Calculated properties

MgH2Cl2 (space group C2/m) by HSE → calculated energy band gap 7.64 eV